DFT results

The (001) surface of CaLu2O4 (No. 63) was studied in DFT-r2SCAN, where its surface energy equals 1.24 J/m².

Within DFT-r2SCAN, the (100) surface of SnGe4Si3 (No. 215) is found to have a surface energy of 1.12 J/m².

The (100) surface of SO2F2 (Fmm2) was studied in r2SCAN+rVV10, where its surface energy equals 0.13 J/m².

Within r2SCAN+rVV10, the (01-13) surface of Ba3Cu4P2 (P-3m1) is found to have a surface energy of 0.74 J/m².